Calculated properties

bare (110) face of In0.5Ga0.5As, surface As atom (bonded to Ga, and to O and Ru of the adsorbate; 1.5 Å above the adsorbate-free surface's top heavy atom) beside intact adsorbed RuO4, coverage = 0.69/nm2 by r2SCAN ΔSCF on r2SCAN+rVV10 geometries (remark: its lab check passed, but had no case like this; the alloy is an ordered stand-in; its calibration, in a metal, may not carry over; a bond of the surface opens; less sure, as electrons probably drifted into a level that the hole pulls down) -> core-level As 3d5/2 binding energy (from the vacuum level of the adsorbate-free surface, calibrated to one measured line) 46.75 eV